Computed values

We ran HSE06 on a neutral missing Cu atom (VCu) in CuGaSiSe4 (I-4) (35 atoms per supercell, pure elements as reference) (remark: doubtful: it includes the strain energy of another functional's geometry) and found that its formation energy is 1.73 eV.
We ran BLYP on Co replacing Pt (CoPt) (site 4 of 4) in ScFe2Pt9 (P4/mmm) (with 11.1% cobalt) (remark: not the ground state) and found that its density of states within about 0.4 eV of the Fermi level is 0.846 states/eV per atom, its spin polarisation near the Fermi level is -27.20 %, its net spin moment of the cell is 10.14 μB and its largest spin moment on one atom is 3.290 μB.
We ran HSE06 on the (100) surface of Ni5Zn2As (I4/mmm) (5.4 Å film) (remark: doubtful: it includes the strain energy of another functional's geometry) and found that its surface energy is 1.60 J/m2.
When La3FeAl3Si2(10-10) surface (P-62m) (slab thickness = 12.2 Å) is calculated with r2SCAN+rVV10, the work function is 2.92 eV.
We ran HSE06 on S substituting for O in LaAlB2O6 (R-3) (4.17% S) and found that its lattice constant a is 4.815 Å, its lattice constant c is 16.12 Å, its mean distance from the doped site to its nearest neighbour is 1.802 Å and its change in volume per atom is 3.011 %.
When Pb replacing Cu (PbCu) in Cu2ZnGeTe4 (I-42m) (1-in-8 replacement) is calculated with r2SCAN, the calculated widest gap near the Fermi level is 0.335 eV and the calculated gap between filled and empty levels is 0.000 eV.
We ran PBEsol on the (10-10) surface of CsNiI3 (P63/mmc) (6.8 Å film) (remark: not the ground state) and found that its ionization energy is 4.25 eV.
We ran PBEsol+DMFT on L10 NiFe (P4/mmm) and found that its largest lasting moment of a d shell in the paramagnet is 2.227 μB and its largest instantaneous moment of a d shell is 2.582 μB.
When CoAl5(10-10) surface (P-3m1) (slab thickness = 4.9 Å) is calculated with HSE06 (remark: doubtful), the spin polarisation near the Fermi level is -2.56 %.
When Ag6NiRh2Au3 (Cmmm) is calculated with HSE06, the density of states within about 0.4 eV of the Fermi level is 0.331 states/eV per atom, the spin polarisation near the Fermi level is -23.59 %, the largest spin moment on one atom is 0.985 μB and the energy of mixing from Ag2NiAu and Ag2RhAu in the P4/mmm structure is -45.70 meV/atom.
We ran r2SCAN on a film, in (10-10) orientation, of FeCo4Pt (roughly 10 angstroms thick) and found that its net magnetic moment is 1.83 μB/atom.
We ran PBEsol on AlSiO3(10-10) surface (P-31m) (slab thickness = 16.4 Å) and found that its ionization energy is 5.92 eV.